DFT results

According to DFT-PBE, MgZnSi2N4 (P21) (-4.5% uniaxial deformation along [001], cell otherwise fixed) (remark: doubtful) has a mh* (harmonic average over directions) of 1.418 mₑ.
At the WC level, TiSiO4 (Cmmm) shows a mh* (harmonic average over directions) of 1.841 mₑ.
At the DFT (LDA) level, Y2HfSiO7 (Cm) (remark: doubtful) shows a mh* (harmonic average over directions) of 1.633 mₑ.
At the DFT-PBE level, InAl3Sb4 (indium aluminum antimonide) (Amm2) ([001] axis strained uniaxially by +1%) shows a mh* (harmonic average over directions) of 0.105 mₑ, a ΔE vs. the undeformed cell of 0.479 meV/atom and a longitudinal stress in uniaxial tension (+) or compression (−) of 0.491 GPa.
According to DFT-r2SCAN, indium germanate (Fd-3m) (biaxially strained by -2% in the (001) plane) (remark: doubtful) has a mh* (harmonic average over directions) of 1.709 mₑ.
At the DFT-PBEsol level, Cd3ZnSe4 (Cm) (-1% biaxial strain in the (010) plane) shows a mh* (harmonic average over directions) of 0.187 mₑ, a ΔE vs. the undeformed cell of 1.464 meV/atom and a ⟨σ∥⟩ (tension positive) of -0.763 GPa.
As measured, AlAs (F-43m) has a shear modulus of 42.4 GPa and a Young's modulus of 116 GPa. According to DFT-PBE, wurtzite aluminum arsenide (P63mc) has a mh* (harmonic average over directions) of 0.273 mₑ, a Voigt–Reuss–Hill shear modulus of 38.43 GPa, a Hill-averaged Young's modulus of 96.85 GPa, an elastic tensor component C11 of 123.7 GPa and an elastic tensor component C12 of 45.24 GPa.
According to PBE+D3(BJ), Cd2SSe (P3m1) has a mh* (harmonic average over directions) of 0.317 mₑ.
According to DFT-PBE, Ag3BiSe3 (silver bismuth selenide) (R3c) has a mh* (harmonic average over directions) of 0.384 mₑ.
According to TPSS, NaLiTa2O6 (sodium lithium tantalum oxide) (Cmmm) (remark: doubtful) has a mh* (harmonic average over directions) of 1.702 mₑ.
Experiment gives unstrained GaN (wurtzite, P63mc) a hole mass of 0.8 m_e. At the AM05 level, gallium(III) nitride (biaxially strained by -1% in the (0001) plane) shows a mh* (harmonic average over directions) of 0.426 mₑ, a ΔE vs. the undeformed cell of 2.895 meV/atom and a ⟨σ∥⟩ (tension positive) of -4.105 GPa.
At the revTPSS level, InAlSb2 (indium aluminum antimonide) (P-4m2) (biaxially strained by +2% in the (110) plane) shows a mh* (harmonic average over directions) of 0.081 mₑ, a ΔE vs. the undeformed cell of 4.908 meV/atom and a ⟨σ∥⟩ (tension positive) of 1.264 GPa.
According to DFT-PBE, BaSrHf2O6 (barium strontium hafnium oxide) (P4/mmm) ([001] axis strained uniaxially by +2%) (remark: doubtful) has a mh* (harmonic average over directions) of 1.242 mₑ.
According to DFT (LDA), silicon dioxide (P213) (remark: doubtful) has a mh* (harmonic average over directions) of 2.809 mₑ.
According to DFT (LDA), Zn3SeTe2 (I-4m2) (+1.2% uniaxial strain along [001]) has a mh* (harmonic average over directions) of 0.166 mₑ.
At the DFT-PBE level, Ba3ZrTi2O9 (barium zirconium titanium oxide) (P4mm) shows a mh* (harmonic average over directions) of 1.211 mₑ.